First-principles data

compound  symmetry  functional  N(E) within ~0.2 eV of EF [states/eV per atom]  spin polarization near EF [%]  largest on-site spin moment [μB]
Co3Ni2  #139  MVS  0.953  -71.83  1.885